Computed values

amorphous SiO2 with 4.1 OH per nm², reaction [C2H2N3]* + MoCl5 → Cl* + [C2H2N3]MoCl4 at a full inhibitor layer of 1,2,4-triazole (bound by triazole + OH* → C2H2N3* + H2O; 3.4 per nm²), 1.45 nm² cell, gas at 10 Pa
functional: transition-state theory on rev-vdW-DF2//r²SCAN+rVV10
remark: not checked against measurements; one patch of a glass that a learned potential made; the slab has a lower form; with estimated vibrations
log10 of the net rate per site in s⁻¹, ignoring competing reactions (250 °C): -1.3
log10 of the net rate per site in s⁻¹, ignoring competing reactions (400 °C): -1.4
log10 of the net rate per site in s⁻¹, ignoring competing reactions (550 °C): -1.4